Relaxed structures from a DFT study of the P vacancy at the P core of the 90° Shockley partial in InP (F-43m)

They can include metastable forms and reference structures, such as a clean host or a free molecule. Learned potentials proposed many of the starting structures, and made any amorphous part.

The defect in the dipole's cell (In288P287, charge -1), relaxed in r2SCAN:
575
Lattice="20.4103 -20.5032 0.021 22.9027 20.5032 -0.0398 0 0 16.707" pbc="T T T"
P 25.874 -10.648 0.004
In 28.277 -9.809 0.004
P 21.146 -7.268 0.009
P 28.316 -7.255 0.024
In 8.955 -6.368 0.005
In 23.555 -6.397 0.011
P 8.854 -3.812 0.006
P 23.715 -3.839 0.012
In 18.944 -2.993 0.006
In 26.124 -2.952 0.007
P 19.379 -0.459 0.002
In 8.181 0.406 0.03
In 21.788 0.434 -0.009
P 22.077 2.985 0.002
P 29.337 2.965 -0.004
P 15.001 3.103 -0.011
In 17.38 3.891 0.005
In 24.496 3.859 0.002
P 31.883 6.285 0
P 17.444 6.435 0.009
P 24.603 6.417 -0.001
In 19.836 7.275 0.001
In 27.024 7.266 0
P 12.643 9.793 -0.01
P 19.845 9.826 0
P 27.055 9.829 -0.014
In 15.039 10.622 0.028
In 22.239 10.692 -0.015
In 29.478 10.681 -0.008
P 22.182 13.25 -0.029
P 29.443 13.246 -0.029
In 17.385 14.045 -0.026
In 30.715 -6.415 0.052
P 30.825 -3.862 0.081
P 3.516 -0.44 0.053
In 31.832 3.668 0.05
P 15.006 13.172 0.081
In 14.552 0.588 0.204
In 33.176 -2.929 0.353
P 33.963 -0.509 0.881
In 12.058 0.592 1.465
P 35.99 -0.666 1.782
P 12.76 -3.722 1.926
P 17.593 -17.518 2.049
In 12.677 -6.303 2.022
In 40.77 0.429 1.964
P 11.422 3.036 2.015
In 35.491 3.69 2.047
In 6.747 3.895 2.028
P 35.495 6.299 2.047
In 9.059 7.28 2.034
P 20.819 16.648 2.018
In 23.207 17.517 2.021
P 22.79 20.059 2.008
In 20.005 -16.66 2.07
P 19.898 -14.103 2.079
P 27.076 -14.061 2.067
In 15.013 -13.282 2.08
In 22.305 -13.248 2.085
P 15.033 -10.698 2.082
P 22.282 -10.689 2.089
P 29.446 -10.682 2.086
In 31.857 -9.905 2.099
In 10.217 -9.776 2.096
In 17.46 -9.833 2.089
In 24.681 -9.822 2.096
P 31.849 -7.371 2.111
P 17.522 -7.264 2.099
P 24.724 -7.268 2.1
P 10.235 -7.184 2.09
In 19.95 -6.409 2.098
In 27.124 -6.415 2.105
P 27.228 -3.862 2.104
P 5.222 -3.814 2.09
P 20.111 -3.849 2.109
In 36.523 -3.157 2.103
In 22.538 -2.971 2.097
In 29.618 -3.016 2.132
In 7.646 -2.914 2.131
In 15.29 -2.933 2.063
P 30.017 -0.485 2.084
P 15.915 -0.446 2.126
P 22.934 -0.429 2.094
In 4.772 0.43 2.117
In 18.293 0.414 2.12
In 25.368 0.449 2.051
P 4.383 2.977 2.06
P 18.511 2.971 2.092
P 25.697 2.997 2.092
In 20.905 3.844 2.097
In 28.151 3.833 2.101
In 13.785 3.937 2.053
P 21.01 6.402 2.09
P 28.24 6.4 2.087
P 13.838 6.472 2.086
In 30.689 7.207 2.092
In 16.245 7.254 2.095
In 23.41 7.275 2.089
P 16.246 9.8 2.109
P 23.44 9.836 2.076
P 30.711 9.8 2.072
In 18.635 10.662 2.084
In 25.85 10.699 2.073
P 18.58 13.214 2.07
P 25.813 13.261 2.057
In 20.963 14.092 2.056
In 28.23 14.128 2.061
In 34.227 -6.539 2.218
P 7.228 -0.376 2.247
P 33 2.841 2.217
P 34.177 -4.017 2.393
In 32.38 0.324 2.656
P 12.323 -0.42 3.859
In 37.087 0.406 3.949
P 39.57 -0.442 4.036
P 13.866 -7.186 4.146
In 11.65 -2.887 4.086
In 1.103 0.43 4.114
In 28.835 0.43 4.115
P 14.921 2.968 4.127
P 36.835 2.955 4.108
P 7.868 3.104 4.139
In 39.267 3.826 4.099
In 10.26 3.936 4.113
P 10.251 6.478 4.125
In 34.307 7.229 4.14
P 22.173 13.234 4.141
P 29.512 13.311 4.141
In 24.574 14.097 4.139
P 24.431 16.652 4.112
In 19.644 17.526 4.11
P 21.21 -17.521 4.157
In 23.612 -16.665 4.171
P 16.269 -14.113 4.161
P 23.498 -14.11 4.173
In 18.687 -13.254 4.167
In 25.893 -13.254 4.173
P 11.422 -10.683 4.179
P 18.676 -10.692 4.172
P 25.851 -10.702 4.181
In 28.248 -9.873 4.179
In 13.835 -9.773 4.161
In 21.089 -9.835 4.178
P 21.145 -7.276 4.183
P 28.25 -7.333 4.192
In 30.661 -6.589 4.2
In 16.318 -6.369 4.184
In 23.55 -6.403 4.185
In 9.034 -6.239 4.18
P 30.642 -4.07 4.192
P 37.723 -3.93 4.19
P 16.442 -3.806 4.197
P 23.693 -3.848 4.19
P 9.068 -3.63 4.19
In 3.932 -2.986 4.163
In 18.913 -2.972 4.193
In 26.097 -2.979 4.19
P 3.516 -0.445 4.154
P 26.445 -0.435 4.183
In 14.722 0.394 4.203
In 21.797 0.432 4.216
P 22.086 2.984 4.186
P 29.347 2.955 4.208
In 17.314 3.816 4.171
In 24.503 3.858 4.182
P 31.878 6.346 4.22
P 17.411 6.375 4.179
P 24.617 6.422 4.175
In 19.806 7.241 4.175
In 12.65 7.28 4.177
In 27.038 7.285 4.171
P 12.64 9.818 4.184
P 19.83 9.798 4.166
P 27.081 9.855 4.159
In 15.052 10.598 4.208
In 22.224 10.676 4.162
In 29.508 10.725 4.151
P 15.035 13.133 4.249
In 17.401 14.026 4.179
P 19.368 -0.44 4.257
In 31.847 3.761 4.29
In 8.351 0.585 4.378
In 32.938 -3.131 4.464
P 32.246 -0.659 5.152
In 10.838 0.585 5.651
P 30.189 -0.625 6.025
P 36.146 -0.505 6.106
In 40.825 0.433 6.116
P 17.59 -17.519 6.234
In 20.006 -16.665 6.248
P 15.055 -10.658 6.246
P 5.196 -3.841 6.245
In 36.518 -3.049 6.244
P 4.369 2.981 6.247
P 11.424 3.035 6.178
In 13.816 3.85 6.231
In 35.64 3.836 6.241
P 13.83 6.407 6.249
P 35.556 6.401 6.232
In 9.059 7.273 6.227
In 25.844 10.687 6.244
P 18.608 13.178 6.25
P 25.799 13.248 6.229
In 20.98 14.089 6.232
In 28.216 14.109 6.22
P 20.849 16.646 6.197
In 23.231 17.523 6.206
P 22.852 20.072 6.176
P 19.898 -14.106 6.259
P 27.074 -14.068 6.276
In 22.305 -13.253 6.264
In 15.069 -13.227 6.251
P 22.277 -10.694 6.269
P 29.447 -10.683 6.271
In 31.853 -9.883 6.297
In 10.22 -9.767 6.266
In 17.482 -9.817 6.26
In 24.675 -9.828 6.266
P 17.538 -7.256 6.259
P 24.712 -7.275 6.277
P 31.848 -7.344 6.31
P 10.236 -7.178 6.267
In 34.243 -6.546 6.345
In 19.963 -6.405 6.271
In 27.114 -6.444 6.281
In 12.678 -6.301 6.259
P 27.197 -3.893 6.29
P 20.122 -3.85 6.273
P 12.749 -3.715 6.27
In 29.588 -3.116 6.261
In 22.547 -2.975 6.286
In 7.61 -2.92 6.254
In 15.26 -2.916 6.309
P 6.977 -0.433 6.309
P 22.976 -0.438 6.3
In 4.603 0.421 6.283
In 18.135 0.424 6.334
In 25.388 0.459 6.309
P 18.484 2.971 6.269
P 25.692 3.006 6.28
In 20.89 3.834 6.269
In 6.745 3.884 6.254
In 28.134 3.854 6.271
P 21 6.397 6.265
P 28.233 6.418 6.267
In 16.232 7.22 6.271
In 23.403 7.268 6.259
In 30.666 7.269 6.281
P 16.252 9.765 6.284
P 23.432 9.829 6.251
P 30.702 9.845 6.252
In 18.642 10.629 6.26
P 34.212 -4.008 6.448
P 15.669 -0.379 6.429
P 33.222 2.937 6.388
In 33.865 0.463 6.777
P 10.567 -0.435 8.03
In 37.379 0.408 8.132
P 21.205 -17.521 8.344
P 16.28 -14.092 8.345
In 25.888 -13.201 8.349
In 13.848 -9.8 8.343
P 13.904 -7.228 8.324
P 37.727 -3.95 8.302
In 3.961 -2.977 8.348
In 11.273 -2.903 8.258
P 39.76 -0.457 8.252
P 26.698 -0.428 8.319
In 1.091 0.426 8.348
In 29.204 0.428 8.309
P 36.874 2.936 8.318
P 7.924 2.982 8.321
P 29.402 2.979 8.331
P 14.999 3.102 8.344
In 39.284 3.849 8.301
In 10.286 3.891 8.278
P 10.247 6.439 8.309
In 12.649 7.246 8.336
In 34.309 7.251 8.326
P 27.052 9.832 8.339
In 22.238 10.693 8.341
In 29.47 10.696 8.338
P 22.184 13.251 8.329
P 29.439 13.258 8.321
In 17.412 14.008 8.33
In 24.588 14.108 8.321
P 24.452 16.664 8.303
In 19.661 17.493 8.29
In 23.603 -16.66 8.354
P 23.504 -14.099 8.355
In 18.698 -13.239 8.351
P 11.422 -10.665 8.36
P 18.68 -10.677 8.354
P 25.872 -10.651 8.357
In 21.094 -9.822 8.359
In 28.276 -9.815 8.355
P 21.15 -7.261 8.365
P 28.31 -7.26 8.37
In 8.954 -6.364 8.358
In 16.346 -6.395 8.354
In 23.559 -6.392 8.369
In 30.711 -6.429 8.386
P 30.791 -3.865 8.38
P 8.851 -3.808 8.359
P 16.503 -3.841 8.355
P 23.72 -3.832 8.376
In 18.953 -2.987 8.372
In 26.13 -2.949 8.382
P 19.393 -0.454 8.37
P 3.52 -0.44 8.413
In 8.174 0.405 8.383
In 21.807 0.434 8.377
P 22.076 2.987 8.362
In 31.881 3.781 8.429
In 17.376 3.892 8.362
In 24.493 3.862 8.365
P 17.442 6.435 8.366
P 24.6 6.42 8.354
P 31.885 6.367 8.361
In 19.833 7.274 8.356
In 27.021 7.268 8.355
P 12.643 9.79 8.354
P 19.844 9.825 8.358
In 15.052 10.581 8.37
P 15.038 13.122 8.392
In 33.189 -3.072 8.568
In 14.548 0.587 8.559
P 33.98 -0.634 9.177
In 12.053 0.592 9.818
P 36.037 -0.651 10.044
P 12.76 -3.717 10.28
P 17.609 -17.51 10.427
In 20.02 -16.652 10.436
P 19.906 -14.096 10.439
P 27.077 -14.056 10.423
In 15.03 -13.266 10.435
In 22.313 -13.239 10.443
P 15.043 -10.684 10.437
P 22.291 -10.68 10.445
P 29.444 -10.673 10.442
In 17.47 -9.823 10.445
In 24.691 -9.81 10.45
P 10.236 -7.172 10.444
In 12.679 -6.296 10.378
P 5.221 -3.813 10.449
In 36.599 -3.141 10.41
In 15.29 -2.93 10.418
In 25.486 0.439 10.431
In 40.808 0.442 10.392
P 4.383 2.98 10.417
P 11.42 3.036 10.369
P 18.509 2.977 10.449
P 25.717 2.995 10.438
In 35.523 3.719 10.404
In 28.172 3.815 10.447
In 6.747 3.898 10.384
In 13.783 3.938 10.408
P 35.514 6.322 10.4
P 21.007 6.408 10.447
P 28.245 6.391 10.432
P 13.838 6.473 10.443
In 9.059 7.285 10.39
In 23.408 7.279 10.444
In 30.67 7.262 10.444
P 23.439 9.84 10.433
P 30.704 9.84 10.424
In 18.637 10.655 10.446
In 25.85 10.701 10.428
P 18.586 13.208 10.442
P 25.812 13.263 10.414
In 20.971 14.088 10.42
In 28.229 14.13 10.418
P 20.831 16.643 10.399
In 23.217 17.515 10.391
P 22.814 20.059 10.393
In 31.851 -9.889 10.457
In 10.219 -9.761 10.453
P 17.533 -7.255 10.456
P 24.74 -7.254 10.454
P 31.842 -7.344 10.471
In 34.261 -6.641 10.521
In 19.963 -6.4 10.458
In 27.138 -6.392 10.452
P 20.133 -3.84 10.47
P 27.274 -3.836 10.467
In 22.566 -2.96 10.47
In 29.665 -2.966 10.453
In 7.645 -2.912 10.487
P 30.206 -0.464 10.473
P 15.913 -0.442 10.48
P 23.017 -0.423 10.455
In 4.771 0.432 10.478
In 18.29 0.419 10.477
P 33.039 2.891 10.542
In 20.902 3.85 10.454
In 16.245 7.254 10.456
P 16.245 9.8 10.474
P 34.273 -4.099 10.594
P 7.227 -0.375 10.603
In 32.608 0.351 11.089
P 12.32 -0.418 12.212
In 11.649 -2.885 12.44
P 39.501 -0.445 12.405
In 36.975 0.356 12.379
P 21.219 -17.516 12.523
In 23.62 -16.656 12.53
P 16.261 -14.121 12.519
P 23.506 -14.099 12.531
In 18.682 -13.255 12.525
In 25.9 -13.237 12.529
P 11.426 -10.677 12.532
P 18.68 -10.692 12.528
P 25.865 -10.681 12.536
In 13.838 -9.769 12.517
In 21.095 -9.828 12.534
In 28.261 -9.843 12.536
P 21.164 -7.268 12.539
P 28.264 -7.292 12.548
P 13.869 -7.183 12.5
In 16.321 -6.367 12.538
In 23.572 -6.387 12.545
In 9.034 -6.237 12.538
P 16.446 -3.803 12.549
P 9.068 -3.629 12.545
In 3.933 -2.987 12.526
In 18.917 -2.968 12.545
P 3.521 -0.445 12.521
In 1.111 0.433 12.497
P 36.823 2.923 12.465
P 14.921 2.97 12.481
P 22.093 2.986 12.533
P 7.87 3.107 12.493
In 17.312 3.823 12.527
In 39.251 3.817 12.465
In 10.262 3.94 12.467
In 24.512 3.856 12.528
P 17.41 6.382 12.541
P 24.621 6.421 12.523
P 31.873 6.401 12.547
P 10.253 6.483 12.479
In 19.805 7.244 12.533
In 34.313 7.237 12.495
In 12.65 7.288 12.53
In 27.043 7.281 12.517
P 12.639 9.83 12.537
P 19.83 9.801 12.53
P 27.083 9.852 12.51
In 22.224 10.677 12.521
In 29.506 10.732 12.516
P 22.174 13.235 12.508
P 29.512 13.316 12.5
In 17.391 14.04 12.534
In 24.575 14.096 12.5
P 24.432 16.651 12.483
In 19.63 17.532 12.478
In 30.664 -6.519 12.561
P 30.659 -3.955 12.571
P 37.697 -3.909 12.551
P 23.75 -3.831 12.551
In 26.165 -2.95 12.573
P 19.38 -0.437 12.602
P 26.616 -0.418 12.559
In 14.718 0.397 12.556
In 21.815 0.432 12.551
In 29.08 0.406 12.607
P 29.372 2.971 12.551
In 31.84 3.838 12.607
In 15.051 10.608 12.572
P 15.021 13.151 12.621
In 33.081 -3.52 12.695
In 8.355 0.588 12.732
In 33.116 0.29 13.958
In 10.84 0.588 14.006
P 35.743 -0.517 14.429
In 40.767 0.423 14.491
P 11.427 3.038 14.531
P 22.813 20.073 14.534
P 17.582 -17.522 14.593
In 19.999 -16.663 14.606
P 19.897 -14.103 14.615
P 27.078 -14.062 14.63
In 15.027 -13.267 14.604
In 22.306 -13.244 14.619
P 15.041 -10.687 14.598
P 22.29 -10.682 14.623
P 29.448 -10.673 14.625
In 31.849 -9.866 14.647
In 10.22 -9.773 14.622
In 17.467 -9.832 14.613
In 24.689 -9.805 14.622
P 17.535 -7.268 14.61
P 10.236 -7.183 14.622
P 24.749 -7.247 14.634
In 19.961 -6.41 14.621
In 27.152 -6.381 14.649
In 12.676 -6.304 14.612
P 20.126 -3.854 14.619
P 5.2 -3.843 14.603
P 12.748 -3.718 14.622
In 22.553 -2.976 14.627
In 36.464 -2.99 14.583
In 7.613 -2.92 14.61
P 30.447 -0.469 14.622
P 22.984 -0.439 14.631
In 4.614 0.425 14.641
In 25.402 0.452 14.623
P 33.094 2.824 14.638
P 4.376 2.985 14.603
P 18.488 2.971 14.619
P 25.696 3.004 14.623
In 35.533 3.731 14.57
In 20.894 3.834 14.616
In 6.75 3.89 14.609
In 13.819 3.854 14.584
In 28.139 3.856 14.614
P 35.515 6.327 14.578
P 13.833 6.412 14.599
P 21.004 6.396 14.618
P 28.234 6.419 14.616
In 16.23 7.236 14.63
In 9.062 7.281 14.58
In 23.408 7.264 14.61
In 30.672 7.254 14.645
P 23.436 9.826 14.605
P 30.704 9.834 14.61
In 18.636 10.644 14.618
In 25.848 10.683 14.598
P 18.591 13.194 14.609
P 25.803 13.243 14.585
In 20.968 14.096 14.591
In 28.219 14.106 14.581
P 20.824 16.654 14.567
In 23.21 17.527 14.566
P 31.833 -7.322 14.663
In 34.225 -6.524 14.731
P 27.323 -3.826 14.656
In 15.258 -2.917 14.659
In 29.724 -2.926 14.706
P 6.985 -0.432 14.664
In 18.132 0.424 14.674
P 16.244 9.785 14.653
P 15.668 -0.38 14.778
P 34.163 -3.958 14.878
P 10.573 -0.436 16.384
In 37.119 0.364 16.446
In 11.274 -2.905 16.611
P 39.592 -0.448 16.569
In 29.08 0.415 16.613
In 39.231 3.822 16.643
In 10.289 3.893 16.631
P 24.45 16.663 16.649
In 19.599 17.515 16.642
P 21.207 -17.522 16.692
In 23.604 -16.658 16.705
P 16.256 -14.114 16.695
P 23.505 -14.097 16.706
In 18.676 -13.253 16.702
In 25.888 -13.198 16.702
P 11.413 -10.694 16.71
P 18.67 -10.688 16.706
In 13.837 -9.817 16.692
In 21.086 -9.829 16.71
P 13.897 -7.242 16.675
In 16.338 -6.405 16.703
P 37.656 -3.915 16.662
P 16.495 -3.849 16.703
In 3.959 -2.976 16.698
P 26.599 -0.423 16.69
In 1.087 0.425 16.689
P 36.81 2.918 16.652
P 7.928 2.983 16.674
P 10.25 6.442 16.66
In 12.652 7.25 16.685
In 34.292 7.214 16.671
In 24.586 14.106 16.672
